At the r2SCAN level, the InP(001)/Ti5Sn3 interface shows an interface energy per unit area of -0.38 J m⁻². According to r2SCAN, the β-Ga2O3(-201)/Mo2N interface has an interface energy per unit area of 1.17 J m⁻². At the r2SCAN level, Sb on GaN(000-1) shows an interface energy per unit area of 1.26 J m⁻². According to r2SCAN, NiP on Si(110) has an interface energy per unit area of 0.99 J m⁻².